Calculated properties

Q: What does ωB97M-V/SMD//B3LYP-D4 give for the reaction in which H2O2 in water oxidizes the gallium–phosphorus bond of the GaP model cluster Ga(OH)2(H2O)-PH2 (no further explicit waters, etchant at 1 mol/L, multistep oxidation) (remark: this method missed its lab check; the change with temperature is unreliable; B3LYP-D4 and ωB97M-V disagree, so the saddle may be misplaced; probably too high, as this functional overestimates saddles with a long O-O bond; the metal has fewer neighbors than in many solids, so may react far more easily than its film; the metal may hold too few waters; ωB97M-V's barriers on metals are below measured ones)?
A: The Gibbs free energy barrier at 80 °C (largest rise from the reactants or any preceding minimum) is 107.4 kJ/mol and the log10 of the pseudo-first-order Eyring rate constant per bond in s⁻¹ at 80 °C and 1 mol/L etchant is -3.0.

Task: estimate the ωB97M-V/SMD//B3LYP-D4 result for the In(OH)2(H2O)-OSi(OH)3 + HF2⁻ reaction in water (In–O bond breaking, In silicate cluster model) (3 further explicit waters, etchant at 1 mol/L, a path on which the metal first binds the new group) (remark: this method missed its lab check; the change with temperature is unreliable; the metal has fewer neighbors than in many solids, so may react far more easily than its film; the metal may hold too few waters; ωB97M-V's barriers on metals are below measured ones; forms with a further bridge, which can be much lower, were left out).
Answer: Gibbs free energy barrier at 80 °C (largest rise from the reactants or any preceding minimum) 36.4 kJ/mol and log10 of the pseudo-first-order Eyring rate constant per bond in s⁻¹ at 80 °C and 1 mol/L etchant 7.5